Calculated properties

Crystal  Space group  System  Theory  Remark  Substitution energy [eV]
Ti2AgAl3  P3m1  Mn substituting for Ti (site 2 of 2), 1 in 8  HSE06 hybrid DFT  doubtful: the cells may be in different spin or electronic states, so their differences needn't come from the stated change  0.26
Zr6RuTe2 (zirconium ruthenium telluride)  P31m  Br substituting for Te (Br_Te), 1 in every 6 substituted  MS-PBEl  doubtful: it includes the strain energy of another functional's geometry  1.98
ordered Sn0.3Ge0.1Si0.6  Cm  Pb substituting for Sn (Pb_Sn) (site 1 of 3), 1 in every 9 substituted  DFT-LDA  -  0.68
intermetallic La5CoSn  P4/mmm  Au substituting for Co (Au_Co), 1 in every 4 substituted  HSE06 hybrid DFT  -  -1.93
LiAlO2  I41/amd  Zn substituting for Al, 1 in 10  r2SCAN meta-GGA  -  6.39
GaAl5PAs5  Pmm2  Sb substituting for P (Sb_P), 1 in every 4 substituted  HSE06 hybrid DFT  -  0.89
Sc5Co2As (scandium cobalt arsenide)  Fmmm  Ge substituting for As (Ge_As), 1 in every 4 substituted  r2SCAN meta-GGA  -  0.98
BaHg2  Imma  Au substituting for Hg, 1 in 16  MS1  doubtful: it includes the strain energy of another functional's geometry  -0.25
TaMo3C2N2  P-6m2  Cl substituting for C (Cl_C), 1 in every 8 substituted  HSE06 hybrid DFT  -  2.11
intermetallic LaYBi  I4/mmm  Sr substituting for La (Sr_La), 1 in every 10 substituted  PET-MAD-S 1.6 (machine-learned potential)  -  0.61
Al3P2As  Cmc21  Sn substituting for Al (Sn_Al) (site 2 of 3), 1 in every 36 substituted  DFT-LDA  doubtful: it includes the strain energy of another functional's geometry  2.08
intermetallic Co4NiCu  P-6  Mn substituting for Cu (Mn_Cu), 1 in every 6 substituted  PET-OMat-S (machine-learned potential)  -  -0.21
Cd5ZnSe3Te3  P3m1  P substituting for Te (P_Te) (site 2 of 3), 1 in every 9 substituted  r2SCAN meta-GGA  -  1.65
intermetallic Mg2PdGa3  P63/mmc  Al substituting for Ga (Al_Ga), 1 in every 18 substituted  r2SCAN meta-GGA  -  -0.15
InAuZrTe3 (indium gold zirconium telluride)  P-1  Hg substituting for In (Hg_In), 1 in every 6 substituted  OFR2  doubtful: it includes the strain energy of another functional's geometry  0.28
ScIn3Ga4N8 (scandium indium gallium nitride)  Pm  As substituting for N (As_N) (site 8 of 8), 1 in every 16 substituted  r2SCAN meta-GGA  -  1.31